Computed values

formula, symmetry, case, theory, remark, maximum zone-center phonon frequency (no LO-TO splitting) [cm^-1], measured
rhombohedral FeBiO3, -, -, PET-OMat-S (machine-learned potential), without LO-TO splitting, 620, "highest zone-centre phonon = 598.84 cm⁻¹ (R3c, E mode, highest Raman-active mode)"
ordered InP0.5Sb0.5, No. 156, +1% uniaxial strain along [0001], SevenNet-l3i5 (machine-learned potential), without LO-TO splitting, 298, -
ordered Rb0.5K0.5Cl, No. 123, +1% uniaxial strain along [100], DFT (PBE), without LO-TO splitting, 134, -
Rb4GaVF12, P-3m1, -, r2SCAN+D3(BJ), without LO-TO splitting, 692, -